Simulation summary

Formula; Space group; Case; Theory; Remark; Work function [eV]
Ca₃Mg₄Y₂; P3̄m1, no. 164; (112̄0) surface plane, 11.0 Å slab; r²SCAN; -; 3.30
Co2AuCuSn4; P-3m1; (11-20) surface, 10.1 Å film; EV93; -; 3.96
CuZn2Al; I4/mmm; (100) surface, 5.6 Å film; v2-sregTM; -; 4.51
Zr3Ta2AlC2; P3m1; (11-20) surface, 4.7 Å film; HISS; -; 3.49
ordered WSe₀.₅Te₁.₅; -; Sb on the Te site (site 1 of 3) in a sheet, 1/18 substitution; GGA-PBEsol; doubtful; 4.63
Ni₃Au₂CuSn₆; P3̄1m, no. 162; (101̄0) surface plane, 18.3 Å slab; r2SCAN+rVV10; -; 4.69
Ir₃Co; Imm2, no. 44; (100) surface plane, 6.7 Å slab; r²SCAN; doubtful; 4.74
MgMnP; P4/nmm, no. 129; (100) surface plane, 5.6 Å slab; HSE; doubtful; 4.16
B2 ScIr; Pm-3m; (110) surface, 6.8 Å film; r2SCAN+rVV10; -; 4.34
Hf₂Mo₃Si₄; P2₁/c, no. 14; (010) surface plane, 13.4 Å slab; rev-vdW-DF2; -; 4.13
Hf2N; Pnnm; (001) surface, 8.0 Å film; LDA+SOC; -; 3.53
Zr4TiC5; I4/mmm; (110) surface, 4.6 Å film; GGA-PBEsol; -; 3.20
CuBr₂; C2/m, no. 12; two-dimensional crystal, N = 3 layers; r2SCAN+rVV10; -; 6.22
LaAu₂In; P6₃/mmc, no. 194; (112̄0) surface plane, 12.0 Å slab; r2SCAN+D4+SOC; -; 3.75
InSn₃Se₄; P4/mmm, no. 123; (110) surface plane, 14.8 Å slab; HSE03; -; 4.12
Sc3MnAl3Si2; P-62m; (10-10) surface, 5.7 Å film; HSE; not the ground state; 3.54
Hf₃NbC₂Si₂; P3m1, no. 156; (112̄0) surface plane, 8.0 Å slab; r2SCAN+rVV10; -; 3.58
Hf₂ZrN; Cmmm, no. 65; (100) surface plane, 4.8 Å slab; N12; -; 3.58
BaSr2Pd2; Cmc21; (100) surface, 6.7 Å film; LDA; -; 1.73
MoSi2-type Au₂Al; I4/mmm, no. 139; (101) surface plane, 6.2 Å slab; HSE; -; 4.52
Sc₃CoIn₃Ge₂; P6̄2m, no. 189; (101̄0) surface plane, 6.1 Å slab; GGA-PBEsol; -; 3.86
Sr₃PdSn₃Bi₂; P6̄2m, no. 189; (101̄0) surface plane, 14.1 Å slab; WC; doubtful; 2.63
BaPt₂As₂; I4/mmm, no. 139; (100) surface plane, 8.9 Å slab; GGA-PBEsol; -; 3.96
Mn₅Fe₂; C2/c, no. 15; (110) surface plane, 7.9 Å slab; GGA-PBEsol; doubtful; 4.32
Ag₃Al; P6̄m2, no. 187; (112̄0) surface plane, 7.2 Å slab; GGA-PBEsol; -; 4.38
AgCu₄; C2/m, no. 12; (001) surface plane, 8.2 Å slab; GGA-PBEsol; -; 4.46
Pu; Fddd, no. 70; (010) surface plane, 9.7 Å slab; r2SCAN+SOC; -; 3.15
CaMgAuIn; Cmc2₁, no. 36; (010) surface plane, 10.4 Å slab; TM; -; 2.87
NiCu; C2/m, no. 12; (001) surface plane, 11.5 Å slab; LDA; -; 4.57
Ti₅Au₂Al; I4/mmm, no. 139; (100) surface plane, 4.0 Å slab; HSEsol; -; 3.90
LaVN₂; P3₁21, no. 152; (101̄0) surface plane, 6.4 Å slab; HSE; doubtful; 3.02
Pd₇Ag₆; R3̄m, no. 166; (101̄1) surface plane, 13.3 Å slab; r²SCAN; -; 4.50